Computed values

Calculations on Hf incorporated on the C sublattice (HfC) in 4H-silicon carbide (4H, neutral Hf_C(h), relaxed off-center, Hf_i–V_C-like, isotropic average) with r2SCAN + T-matrix and Boltzmann transport (remark: this method missed its lab check; rough, as it's largely extrapolated to long waves) yield a lattice thermal conductivity at 300 K (1e21 defects/cm³) of 27.9 W/(m K).